Computed values

HSE06 predicts that orthorhombic ZnCdAs4 (space group F222) has a computed band gap of 1.1 eV. r2SCAN gives orthorhombic BeB2C2 (space group Pmm2) a computed band gap of 0.0 eV. DD-r²SCANH with spin-orbit coupling predicts that Be3WN4 (space group P63mc) has a computed band gap of 4.7 eV. HSE06 predicts that orthorhombic PbCaSr (space group Pnma) has a computed band gap of 0.0 eV. r2SCAN predicts that monoclinic Rh2Mg4Sr3Na (space group Pm) has a computed band gap of 0.0 eV. rev-vdW-DF2 gives orthorhombic Bi2LaTe (space group Cmcm) a computed band gap of 0.0 eV. r²SCAN+rVV10 gives orthorhombic Cs2GeO3 (space group Cmce) a computed band gap of 3.7 eV. HSE06 gives double perovskite YBa2SbO6 (space group Fm-3m) a computed band gap of 5.8 eV. r2SCAN predicts that Rb2Br3ClF2 (space group P4/nmm) has a computed band gap of 2.3 eV. DD-r²SCANH with spin-orbit coupling predicts that rhombohedral AuLuO2 (space group R-3m) has a computed band gap of 3.8 eV. HSE06 predicts that orthorhombic ScSeI (space group Pmmn) has a computed band gap of 2.1 eV. HSE06 gives NaTi2N3 (space group I4/mmm) a computed band gap of 1.8 eV. r²SCAN+rVV10 predicts that tetragonal Bi2Li (space group I4/mmm) has a computed band gap of 0.0 eV. HSE06 predicts that orthorhombic Sn4AuK3 (space group Pmmn) has a computed band gap of 0.7 eV. HSE06 gives orthorhombic ZnYCsTe3 (space group Cmcm) a computed band gap of 2.2 eV. Experimentally, CsF (rocksalt, Fm-3m) has a band gap of 9.9 eV. HSE06 gives CsCl-type CsF (space group Pm-3m) a computed band gap of 8.0 eV.